Computed values

Within DFT (PBE), CdHgSTe (R3m, No. 160) ((0001) in-plane biaxial strain of -1.5%) is found to have a lattice strain perpendicular to the (0001) planes of 1.152 %.
Mn₂WO₆ (Cmce, No. 64) was studied in DFT (r2SCAN), where its largest on-site spin moment equals 3.940 Bohr magnetons.
Within DFT (r2SCAN), K₂ZrWSe₆ (P4/mmm, No. 123) is found to have a mean density of states in a window of roughly ±0.2 eV centred on E_F of 0.420 states/eV per atom.
LiAg₂Sb (Fm3̄m, No. 225) was studied in DFT-LDA, where its mean density of states in a window of roughly ±0.2 eV centred on E_F equals 0.117 states/eV per atom.
Cd₃SeTe₂ (Imm2, No. 44) ((001) in-plane biaxial strain of +1.5%) was studied in DFT (PBEsol), where its a-axis lattice constant equals 4.570 Å, its b-axis length equals 13.70 Å, its lattice parameter c equals 6.206 Å, its mass density equals 5.739 g/cc, its mean nearest-neighbor separation equals 2.706 Å and its d_min(Se–first shell) equals 2.648 Å.
2H Cu₃Al martensite was studied in DFT (PBEsol), where its mean density of states in a window of roughly ±0.2 eV centred on E_F equals 0.317 states/eV per atom.
Within DFT-LDA, Pb2NbSnO6 (P4/mmm) is found to have an E_form of -2.0 eV per atom.
Ta₆NbC₇ (Immm, No. 71) ((001) in-plane biaxial strain of -1%) was studied in MACE-MPA-0 (machine-learned potential), where its strain-induced change in total energy equals 5.046 meV atom⁻¹ and its mean in-plane normal stress in the tension-positive convention equals -7.328 GPa.